Computed values

DFT-PBEsol predicts that In4AlP4Sb [No. 44] (-0.75% uniaxial strain along [010]) has an energy difference ΔE with respect to the unstrained lattice of 0.392 meV/atom and a tension-positive uniaxial stress of -0.648 GPa.